Computed values

Mn3Mo [Immm], -1.6% biaxial strain in the (001) plane by PBEsol+SOC -> mean density of states in a window of roughly ±0.2 eV centred on EF 1.432 states/eV per atom, largest single-site spin moment (m_max) 1.482 Bohr magnetons, magnitude of the largest atomic orbital magnetic moment 0.007 Bohr magnetons
monoclinic Ga₄SeTe₅ [Cm] by PET-OMAD-S+D3(BJ) (machine-learned potential) -> formation energy per atom -0.20 eV atom⁻¹